First-principles data

CdZn2Te3 (space group P3m1), -1% [1-100] uniaxial strain / LDA / electron band mass: 0.07 m₀
Ge2SiC (space group P3m1), at 16 GPa / PET-OMat-S (machine-learned potential) / mean atomic volume: 15.6 Å^3/atom
HgF (space group I4/mmm) / r²SCAN+D3(BJ) / a-axis length: 3.610 Å / c: 11.07 Å / calculated density: 10.11 g/cc / nearest-neighbor distance averaged over all atoms: 2.178 Å / minimum distance from Hg to any other atom: 2.178 Å; vs experimental value: a = 3.673, c = 10.884 Å, density = 8.73 g/cm³ (288 K)
AuAg2In2 (space group Aea2) / MS2 / mean atomic volume: 20.5 Å^3/atom
HfZr3O8 (space group C222) / SevenNet-l3i5 (machine-learned potential) / ΔE_f: -3.39 eV per atom
TaSi3C2Ge2 (space group P3m1) / GFN1-xTB (tight binding) / electronic density of states near the Fermi level (within about 0.2 eV): 0.538 states/eV per atom
Mo3WS8 (space group Imm2) / PET-OMAD-S+D3(BJ) (machine-learned potential) / mean atomic volume: 16.3 Å^3/atom
Ge3Si3N8 (space group Pm) / PET-OMat-S (machine-learned potential) / mean atomic volume: 11.6 Å^3/atom
Ho2Cr3C6 (space group Cmmm) / PBE / a-axis length: 7.765 Å / cell parameter along the b axis: 8.442 Å / c: 3.518 Å
SnZnSeTe (space group Pm), -1% biaxial strain in the (001) plane / RPBE / calculated band gap: 0.00 eV
SnZnO2 (space group P4mm) / r²SCAN+D3(BJ) / calculated band gap: 1.72 eV
CaLa2SnO6 (space group P21/c) / PBE / mean atomic volume: 14.9 Å^3/atom